Calculated properties

* Sn2BeMgP4 in I-4: PBEsol, with HSE06's band energies weighted electron mobility μ(m*_DOS/me)^(3/2) 180 cm²/Vs, mobility of electrons along the unique axis c of a uniaxial crystal 340 cm²/Vs